Simulation summary

Calculations on Ar(i) in HZO (HfZrO4) (space group P2_1, #4) (ordered compound, μi set to the pure elements) with r2SCAN with HSE06 band edges (remark: a lower state may be missing; not checked against measurements) yield a ΔHf (EF = E_VBM + Eg/2) of 7.03 eV and a q minimizing the formation energy E_f(q) at EF = Eg/2 above the VBM of 0.00 e. With HSE06+rVV10 on r2SCAN+rVV10 geometries, we obtain for single Na atom on suspended 1H-MoS2 monolayer with a nearest opposite-face pair of S vacancies at 4% biaxial tension (adsorption site, 79-atom periodic sheet) a HOMO energy referenced to vacuum at the atom-bearing face of -5.66 eV and an E_LUMO vs. vacuum level on the side with the atom of -4.51 eV.